First-principles data

At the perturbation theory (r2SCAN) level, Ba2YInTe5 (Cmc21) shows a high-frequency dielectric constant ε_∞ used in the AMSET calculation of 7.3.
At the Boltzmann equation in r2SCAN level, Zn₂Ge₂SbAs₃ (C2) shows a wave-like tunneling fraction of the lattice thermal conductivity at 300 K from the Boltzmann transport equation with r2SCAN of 0.64 %, a max/min LTC anisotropy at 300 K (DFT-r2SCAN + BTE) of 1.17, a lowest directional κ_L at 300 K (r2SCAN, phonon BTE) of 13.75 W/(m K), a mean relative phonon linewidth at 300 K (BTE, r2SCAN) of 0.77 % and a mean κ_lat at T = 300 K obtained by solving the phonon Boltzmann equation with r2SCAN force constants of 15.03 W/(m K).
At the DFT-r2SCAN level, intermetallic BaMg₃Zn₂ (P6/mmm) shows an atomic volume of 25 A^3/atom.
According to DFT-HSE06, MgHfN2 (R-3m) has a calculated E_g (direct) of 3.46 eV.
At the DFT-r2SCAN level, the (11-20) facet of praseodymium cobalt boride (Pr₃Co₁₃B₂) (P6/mmm) shows a work function Φ of 3.8 eV.
At the G0W0@r2SCAN level, L12 LaPd₃ (Pm-3m) (start: r²SCAN) shows a Fermi-level renormalisation factor Z from single-shot GW on r²SCAN of 0.72, a band narrowing at E_F from r2SCAN to G0W0 of 10 % and an occupied bandwidth from G₀W₀ on top of r²SCAN of 5.45 eV.
At the DFT-r2SCAN level, strontium mercury nitride (Sr₃HgN) (Pm-3m) shows a total magnetic moment per atom of 0.0 μB/atom.
At the DFT-r2SCAN level, lithium titanium sulfide (Li₄TiS₄) (I-42m) shows a bulk modulus B of 27 GPa.